dried a-SiO$_2$ slab with a free OH coverage of 1.4 nm⁻² and strained Si exposed at the surface, C atom (in C6H16NSi; bonded to H, N and 2 C; one of 2 alike) of reacted SiH3(NiPr2) (split into C6H16NSi (on O) and H (on Si)), surface coverage 0.69 nm⁻² by PBEsol ΔSCF on r2SCAN+rVV10 geometries (remark: not checked against measurements; one small patch, and a learned potential made the glass; the surface is metastable, as it has a lower form; other products may be lower) → core-level C 1s binding-energy shift (relative to C bonded to H, N and 2 C in gaseous SiH3(NiPr2)) -0.16 eV